Calculated properties

| crystal | space group | case | functional | result |
|---|---|---|---|---|
| 3R-AgNiO2 | - | -2.4% uniaxial strain along [11-20], other dimensions held | DFT (PBE) | mean distance to the nearest neighbour 1.979 Å; shortest distance from Ni to its first shell of neighbours 1.937 Å; longest distance from Ni to its first shell of neighbours 1.980 Å |
| HfWGeSiO8 | P-1 | on the lattice of HfPbGeSiO8 | DFT (r2SCAN) | mean distance to the nearest neighbour 1.877 Å; mean distance from the W site to its 6 nearest neighbours 2.033 Å |
| GeBiSbTe4 | - | free-standing 2D crystal, +1% biaxial strain in its plane | DFT (PBEsol) | mean distance to the nearest neighbour 2.980 Å; height between the outermost atoms 10.93 Å; shortest distance from Ge to its first shell of neighbours 2.820 Å; longest distance from Ge to its first shell of neighbours 2.820 Å |
| Sc3Al2GaN6 | Pmm2 | on the lattice of Sc3Al2InN6 | DFT (r2SCAN) | mean distance to the nearest neighbour 2.136 Å; mean distance from the Ga site to its 6 nearest neighbours 2.198 Å |
| Al3GaO6 | R3 | +2% biaxial strain in the (0001) plane, other dimensions held | DFT (PBEsol) | mean distance to the nearest neighbour 1.902 Å; shortest distance from O to its first shell of neighbours 1.894 Å; longest distance from O to its first shell of neighbours 2.121 Å |
| SrBaZr2O6 | P4/mmm | +2.25% shear strain between [001] and [100] | DFT (PBEsol) | mean distance to the nearest neighbour 2.239 Å; shortest distance from Sr to its first shell of neighbours 2.853 Å; longest distance from Sr to its first shell of neighbours 2.953 Å |
| SnHgTeSe | - | free-standing 2D crystal, +1.5% uniaxial strain in its plane, at right angles to a shortest lattice vector, other dimensions held | DFT (PBE) | mean distance to the nearest neighbour 2.897 Å; height between the outermost atoms 3.682 Å; shortest distance from Se to its first shell of neighbours 2.704 Å; longest distance from Se to its first shell of neighbours 3.056 Å |
| ScPdC2 | P4/nmm | on the lattice of ScAgC2 | DFT (PBE) | mean distance to the nearest neighbour 1.829 Å; mean distance from the Pd site to its 8 nearest neighbours 2.446 Å |
| Sc2MoN2O2 | P-6m2 | on the lattice of Y2MoN2O2 | DFT (PBEsol) | mean distance to the nearest neighbour 2.167 Å; mean distance from the Sc site to its 6 nearest neighbours 2.337 Å |
| rock-salt VN | - | on the lattice of VO | DFT (PBEsol) | mean distance to the nearest neighbour 2.064 Å; mean distance from the N site to its 6 nearest neighbours 2.064 Å |
| alpha-Mg3Sb2 | - | on the lattice of Mg3Bi2 | DFT (PBEsol) | mean distance to the nearest neighbour 2.931 Å; mean distance from the Sb site to its 7 nearest neighbours 3.013 Å |
| W2MoS6 | - | free-standing 2D crystal, +2.4% uniaxial strain in its plane, at right angles to a shortest lattice vector, other dimensions held | DFT (PBEsol) | mean distance to the nearest neighbour 2.399 Å; height between the outermost atoms 3.108 Å; shortest distance from S to its first shell of neighbours 2.396 Å; longest distance from S to its first shell of neighbours 2.419 Å |
| GeSnI4 | - | free-standing 2D crystal, -0.75% biaxial strain in its plane | DFT (PBE) | mean distance to the nearest neighbour 3.073 Å; height between the outermost atoms 3.690 Å; shortest distance from Ge to its first shell of neighbours 3.047 Å; longest distance from Ge to its first shell of neighbours 3.052 Å |
| GeZrTa2O8 | P-4m2 | on the lattice of HfZrTa2O8 | DFT (PBE) | mean distance to the nearest neighbour 2.096 Å; mean distance from the Ge site to its 4 nearest neighbours 2.215 Å |
| A15 V3Ga | - | +2% biaxial strain in the (001) plane, other dimensions held | DFT (PBE) | mean distance to the nearest neighbour 2.466 Å; shortest distance from Ga to its first shell of neighbours 2.699 Å; longest distance from Ga to its first shell of neighbours 2.719 Å |
| MgCd3S3Se | Pm | on the lattice of MgZn3S3Se | DFT (PBE) | mean distance to the nearest neighbour 2.383 Å; mean distance from the Cd site to its 4 nearest neighbours 2.447 Å |